Calculations on the etch step (*CH2)SiF2(CH3) + HF(g) + H2O(g) → *CH3 + H2O(g) + SiF3(CH3)(g) (HF breaking the last Si-C back bond, with H2O as the proton's relay) on hydroxylated α-cristobalite SiO2(101) with 4.9 single silanols per nm² (surface unit cell of 1.63 nm²) with RPBE//r2SCAN+rVV10 (remark: not checked against measurements) yield a ΔEco-ads of the two molecules prior to reaction (negative means binding) of -0.70 eV, a reaction energy at infinite separation of both reactants and products of -1.48 eV, an energy of reaction from the isolated reactants to the adsorbed products, without desorption of -1.61 eV and a total desorption energy of both volatile products of 0.13 eV.